DFT results

Compound  System  Theory  Remark  XPS chemical shift of Cu 2p3/2 from the substrate component [eV]
bare Cu2O(111)  surface Cu atom (bonded to H and 2 O; 0.6 Å below the adsorbate-free surface's top heavy atom) beside reacted SiH4 (split into SiH3 (on Cu and O) and H (on Cu)), coverage 0.81 per nm²  PBEsol ΔSCF on r²SCAN+rVV10 geometries  its lab check passed, but had no case like this; another termination may be more stable; the surface is metastable, as it has a lower form; includes a rearrangement of the slab; other products may be lower; less sure for a transition metal in a compound  0.20